formula, space group, system, method, remark, result
hexagonal La2O3, P-3m1, "interstitial Pd, in the growth that favours it most, with chemical potentials relative to the elements of 0 eV for Pd", r2SCAN with HSE06 band edges, a lower state may be missing; an unsure finite-size correction; not checked against measurements, energy of formation for net charge +4 with the electron chemical potential at the VBM -3.62 eV
2D MoS2 (one monolayer thick) after uptake of 11.5 F atoms per nm², -, "removal of one surface atom as MoF6(g), surface unit cell of 1.40 nm²", HSE06//r2SCAN+rVV10, "not checked against measurements; a rebuilt layer, which a real surface needn't reach; an upper bound; its electronic state is in doubt", "lowest removal energy found among the sites, with any ligands supplied by the surface 2.13 eV"
a free-standing (101) film of 16 cation layers cut from polar orthorhombic (Pca21) HfO2, -, "polar axis c, bare, faces named by its polarization as cut", r2SCAN on r2SCAN+rVV10 geometries, "not checked against measurements; the film left that phase as it relaxed, and what it became depends on the search; the phase may yet survive in DFT; a lower form may have been missed", "surface excess energy per unit area relative to the parent crystal, averaged over both sides 2.158 J m-2; relative energy ΔE referenced to monoclinic P21/c bulk 368.1 meV per cation; vacuum level offset ΔE_vac (positive polar face minus negative polar face) -0.30 eV"
MoSi2, #139, "C11b structure, uniaxial compression along [001], all other stress components relaxed", r²SCAN, -, [100] lateral strain at a longitudinal compressive strain of 12% 2.9 %; [100] lateral strain at a longitudinal compressive strain of 14% 3.7 %; [100] lateral strain at a longitudinal compressive strain of 16% 4.8 %
BCl* → B* + Cl* on Ni(111), -, -, harmonic transition-state theory on rev-vdW-DF2, this method missed its lab check on barriers, "lg(k_fwd/s⁻¹) at 200 °C -0.5; lg(k_fwd/s⁻¹) at 300 °C 1.7; lg(k_fwd/s⁻¹) at 400 °C 3.3; log10 of the reverse rate constant in s⁻¹ at 300 °C, per site at unit coverages 6.4"
LaF3(0001), -, "reaction La(HCOO)2* + F* → La vacancy + LaF(HCOO)2(g) at a top La atom (originally bonded to 9 F), surface unit cell of 1.33 nm²", RPBE//r2SCAN+rVV10, not checked against measurements, ΔE_des of the etch product 2.55 eV
reaction Al(hfac)Cl2* → AlCl2* + hfac* on Al-terminated θ-CuAl2(001), -, hfac: hexafluoroacetylacetonate, harmonic transition-state theory on optB88-vdW//rev-vdW-DF2, the same calculation in rev-vdW-DF2 missed its lab check on barriers; the surface itself rearranges; DFT didn't follow the whole path, "log10 of the reverse rate constant in s⁻¹ at 300 °C, per site at unit coverages 3.3"
"loss of one H atom from adsorbed CHCHCHCHCHO to the Mo(110) surface, leaving CHCCHCHCHO* and H*", -, -, harmonic transition-state theory on optB88-vdW//rev-vdW-DF2, the same calculation in rev-vdW-DF2 missed its lab check on barriers, "lg(k_fwd/s⁻¹) at 200 °C 10.6; lg(k_fwd/s⁻¹) at 300 °C 11.1; lg(k_fwd/s⁻¹) at 400 °C 11.5; log10 of the reverse rate constant in s⁻¹ at 300 °C, per site at unit coverages 4.1"
a-SiO2 (4.1 OH/nm²), -, "reaction [C4H10O2Si]H* + HfCp(NMe2)3 → [C4H10O2Si]Hf(C5H5)(NMe2)2* + HNMe2 (HfCp(NMe2)3 = (cyclopentadienyl)tris(dimethylamido)hafnium) at a full inhibitor layer of butyltrihydroxysilane (bound by Si(nBu)(OH)3 + H* → SiC4H11O2* + H2O; 2.8 per nm²), less one molecule per cell,, surface cell area 1.45 nm², p = 10 Pa", transition-state theory on HSE06-D3(BJ)//r2SCAN+rVV10, not checked against measurements; one patch of a glass that a learned potential made; the slab has a lower form; with estimated vibrations, "log₁₀ of the net reaction rate per surface site (s⁻¹) at 150 °C, side reactions ignored 4.1; log₁₀ of the net reaction rate per surface site (s⁻¹) at 250 °C, side reactions ignored 4.1; log₁₀ of the net reaction rate per surface site (s⁻¹) at 350 °C, side reactions ignored 4.0"
P4mm BaTiO3(001) ferroelectric capacitor with RuO2-terminated SrRuO3(001) top and bottom electrodes in short circuit, -, "17 cation planes thick, ending in BaO, cubic perovskite SrRuO3 strained to fit the film, abrupt single-domain model, with Ca in place of all the outermost cations at its top interface, polarized toward the top interface", TASK on r2SCAN+rVV10 geometries, not checked against measurements; sensitive to spin, normal component of the electric field within the film (negative if directed against the polarisation) -2.6 MV/cm
TiSi2, #70, "free-standing 0.21 nm thick (001) film, 1 atomic layer thick, T = 300 K, transport along [1-10], axes chosen so that a < b < c", RPBE on rescaled r2SCAN geometries, not checked against measurements, ballistic conductance per unit width for a Fermi level shift of -0.2 eV 3.90 G₀/nm; ballistic conductance per unit width for a Fermi level shift of -0.1 eV 3.18 G₀/nm; ballistic conductance per unit width for a Fermi level shift of +0.1 eV 2.90 G₀/nm; ballistic conductance per unit width for a Fermi level shift of +0.2 eV 2.98 G₀/nm
a-WO3 surface (4.1 OH nm⁻²) representing the native oxide of tungsten, -, "MoO2Br2 adsorbed, 1.46 nm² surface unit cell", ωB97M-V//r2SCAN+rVV10, not checked against measurements; one patch of a glass that a learned potential made, non-dissociative adsorption energy (negative if bound) -0.77 eV
amorphous In-Zn-O with In:Zn = 1:1, -, "In atom (bonded to 5 O; to 6 O without the defect; 2.47 Å from the defect) at an O vacancy (charge +2; the missing O was bonded to 2 In and 2 Zn; nearest metals Zn at 2.3 Å, In at 2.5 Å, In at 2.7 Å, Zn at 3.1 Å and Zn at 3.2 Å)", HSE06 on r2SCAN geometries, "such values missed their lab check, which had only other elements; a learned potential made the glass", ¹¹⁵In quadrupolar coupling constant C_Q -238 MHz
β-Si3N4(10-10) with 4.5 NH2 and 4.5 NH per nm², -, "reaction N-H* + SiMe3(NMe2) → N-SiMe3* + HNMe2 (first ligand exchange), 1.32 nm² cell", rev-vdW-DF2//r2SCAN+rVV10, not checked against measurements, "reactant adsorption energy (negative if bound) -0.65 eV; energy change on going from the separated reactants to the separated products 0.01 eV; best-site reaction energy including product desorption, from separated reactants to separated products (best of the sites found) -0.12 eV; ΔE_rxn from the separated reactants to the adsorbed products, prior to desorption -0.42 eV; desorption energy of the gas-phase product 0.42 eV"
the reaction cyclo[C(C(C)(CH3))CHCHC(CH2)CHCH]* + O* → cyclo[C(C(C)(CH3))CHCC(CH2)CHCH]* + OH* on Ru(0001), -, -, optB88-vdW//rev-vdW-DF2, the same calculation in rev-vdW-DF2 missed its lab check, barrier height from the separately adsorbed reactants 1.90 eV
wurtzite GaN with Mg on 8.33% of the cation sites and Si on 8.33% of the cation sites, -, "(0001) film at 0% biaxial strain, one quasi-random Ga40Mg4Si4N48 cell, single domain", LDA, the same calculation in r2SCAN+rVV10 missed its lab check, "out-of-plane d33,f of a substrate-clamped film 2.22 pm/V"